Calculated properties

Q: What does RPBE//rev-vdW-DF2 give for the reaction SiH2Cl2* → SiHCl2* + H* on Si-terminated MnP-type RhSi(011) (axes b < a < c) precovered with 4.4 PF3 per nm² (1.58 nm² cell) (remark: not checked against measurements)?
A: The surface reaction energy ΔE, each adsorbate in its own cell is 1.29 eV.

Task: estimate the PBE0-D3(BJ)/SMD//B3LYP-D4 result for the aqueous cleavage of the Si-O bond of Si(OH)F2-OH by two HF (associative mechanism, not the lowest pathway located, 3 additional explicit waters, preformed etchant complex at 1 mol/L) (remark: this method missed its lab check).
Answer: Gibbs free energy barrier at 25 °C (largest rise from the reactants or any preceding minimum) 42.5 kJ/mol

Q: What does LAK on r²SCAN geometries give for the 81 O atoms in amorphous In-Zn oxide (In:Zn = 1:3) (defect-free, quenched sample 6) (remark: such values missed their lab check; a learned potential made the glass)?
A: The site-averaged absolute value of C_Q for ¹⁷O (all O sites) is 2.38 MHz, the average absolute nuclear quadrupole coupling constant (C_Q) of ¹⁷O for the 10 sites with 3-fold metal coordination is 3.42 MHz and the average absolute nuclear quadrupole coupling constant (C_Q) of ¹⁷O for the 71 sites with 4-fold metal coordination is 2.24 MHz.

Q: What does r²SCAN with semicore states give for a Zn atom (bonded to 4 O at 1.92 to 2.02 Å) (the higher in coupling of 2 such) in gallium zinc oxide (amorphous, 1 Ga per 5 Zn) (pristine, quenched model 5) (remark: such values missed their lab check; a learned potential made the glass; the sign means little, as η is near 1)?
A: The C_Q(⁶⁷Zn) is -12.1 MHz.

Q: What does HSE06 ΔSCF on r²SCAN+rVV10 geometries give for a Cl atom (bonded to Mo) of intact adsorbed MoO2Cl2 on hydroxylated anatase TiO2(001) slab with 4.7 terminally bound OH per nm² of surface (adsorbed at a surface density of 0.78 × 10¹⁴ per cm²) (remark: its lab check passed, but had no case like this; the real surface's full reconstruction is left out)?
A: The Cl 2p3/2 binding energy (referenced to the vacuum level of the adsorbate-free surface, calibrated to one measured line) is 205.10 eV.

Q: What does r²SCAN+rVV10 give for the reaction Sr-O + H2 → Sr-H + H-O of one molecule with one Sr-O bond in non-crystalline SrTiO3 (for cleavage of one typical Sr–O bond of length 2.48 Å, Sr center bound to 6 O, departing O bound to 1 Ti and 3 Sr, angles at O of 99°, 110° and 149° to the bond) (remark: this method missed its lab check on reaction energies; a learned potential made the glass; other bonds change too; the search is unsure in glasses with a metal; reducing the cations instead may be far more favourable; the attacked bond doesn't fully break)?
A: The ΔG of reaction at 25 °C, 1 bar per gas is 1.47 eV, the ΔG of reaction at 400 °C, 1 bar per gas is 1.98 eV and the ΔG of reaction at 900 °C, 1 bar per gas is 2.66 eV.

Task: estimate the HSE06 result for a Si vacancy near the interface of SiO2 on the polar faces of 4H-SiC (model 3) (0.6 Å into the 4H-SiC from interface 1, the Si face, (0001), of 4H-SiC against SiO2, at a site bonded to 3 C + 1 O) (remark: one site in one model; this method missed its lab check).
Answer: A_iso(C-13) at the site of maximum spin density, q = -2 70.0 MHz

Q: What does LAK ΔSCF on r²SCAN geometries give for a Zn atom (neighbours O at 1.84, 1.90 and 1.97 Å; nearest metal Ga at 3.05 Å) in gallium zinc oxide (amorphous, 1 Ga per 1 Zn) (pristine, quenched model 3) (remark: not checked against measurements; a learned potential made the glass)?
A: The Zn 2p core-level shift (CLS) from the mean Zn binding energy in the pristine film is 0.63 eV.